formula & system & functional & remark & Fermi-referenced Ru 3d5/2 XPS binding energy calibrated to a single measured peak [eV] & ΔEB(Ru 3d5/2) relative to the substrate line [eV] \\
\hline
pristine Ru(0001) & surface Ru atom (bonded to 9 Ru, and to C and Si of the adsorbate; 0.2 Å above the adsorbate-free surface's top heavy atom) beside reacted SiMe3(NHSiMe3) (split into C5H16NSi2 (on Ru) and CH3 (on Ru)), adsorption density 0.99 nm⁻² & PBEsol ΔSCF on r²SCAN+rVV10 geometries & its lab check passed, but had no case like this; other products may be lower & 279.76 & -0.23 \\